PBEsol + Kubo-Greenwood predicts that randomly distributed Ni_Ta substitutional defects in elemental tantalum in Im-3m (N_defects/N_sites = 12.0/100, static ions, directional average) has a residual electrical resistivity of 49.6 μΩ·cm and a residual electrical resistivity normalized by defect concentration of 4.1 μΩ cm per % of sites.
PBEsol + Kubo-Greenwood gives randomly distributed S_Si substitutional defects in titanium disilicide in Fddd (6.2 defects per 100 lattice sites, i.e. 9% of the Si sublattice, static lattice, directionally averaged) (remark: over 15% unsure, as the sampled cells differ; the extrapolation to zero broadening is over 20% unsure) a residual electrical resistivity of 40.6 μΩ·cm and a residual electrical resistivity normalized by defect concentration of 6.6 μΩ cm per % of sites.
LDA + Kubo-Greenwood on PBEsol geometries predicts that randomly placed interstitial N atoms in Ru2Al3 in I4/mmm (6.0 per 100 lattice sites, atoms at rest, averaged over directions) (remark: not checked against measurements; over 15% unsure, as the sampled cells differ; the true value may be far higher, owing to localization) has a residual electrical resistivity of 310 μΩ·cm and a residual electrical resistivity normalized by defect concentration of 52 μΩ cm per % of sites.
LDA + Kubo-Greenwood on PBEsol geometries gives randomly located fluorine interstitial defects (F_i) in scandium trialuminide in Pm-3m (N_defects/N_sites = 5.8/100, static ions, directional average) (remark: not checked against measurements; the interstitials may not be on their most stable site) a residual electrical resistivity of 66.7 μΩ·cm and a residual electrical resistivity normalized by defect concentration of 12 μΩ cm per % of sites.
PBEsol + Kubo-Greenwood gives randomly distributed Mo_Al substitutional defects in copper dialuminide in I4/mcm (6.2 defects per 100 lattice sites, i.e. 9% of the Al sublattice, static lattice, directionally averaged) a residual electrical resistivity of 90.5 μΩ·cm and a residual electrical resistivity normalized by defect concentration of 15 μΩ cm per % of sites.
PBEsol + Kubo-Greenwood gives randomly placed Ru atoms on Rh sites in Rh in Fm-3m (12.0 per 100 lattice sites, atoms at rest, averaged over directions) a residual electrical resistivity of 5.0 μΩ·cm and a residual electrical resistivity normalized by defect concentration of 0.42 μΩ cm per % of sites.
r²SCAN + Kubo-Greenwood on PBEsol geometries predicts that vacancies created by randomly removing Al atoms in triniobium aluminide in Pm-3n (6.2 defects per 100 lattice sites, i.e. 25% of the Al sublattice, static lattice, directionally averaged) (remark: the lattice partly rebuilt itself on relaxing; not fully relaxed) has a residual electrical resistivity of 85.5 μΩ·cm and a residual electrical resistivity normalized by defect concentration of 14 μΩ cm per % of sites.
r²SCAN + Kubo-Greenwood on PBEsol geometries predicts that randomly distributed Ti_Ir substitutional defects in iridium in Fm-3m (N_defects/N_sites = 5.8/100, static ions, directional average) (remark: spin-orbit coupling, which is left out, would probably raise it) has a residual electrical resistivity of 19.3 μΩ·cm and a residual electrical resistivity normalized by defect concentration of 3.3 μΩ cm per % of sites.